DFT results

tetragonal La₈NiRh₅ (I-4, No. 82) / r²SCAN / volumetric mass density: 7.73 g/cm^3 / energy relative to the most stable decomposition products: 1 meV atom⁻¹ / cohesion energy: 5.18 eV per atom / N(EF): 0.62 per eV per atom